{"compound": "monoclinic ordered MoS₀.₇₅Te₁.₂₅", "space_group": "#6", "method": "DFT (r2SCAN)", "calculated band gap [eV]": 0.00}
{"compound": "SrSnO3", "space_group": "P4/mbm", "method": "HSE06@PBE", "calculated band gap [eV]": 2.82, "experiment": "SrSnO3 (Pnma): band gap = 4.16 eV"}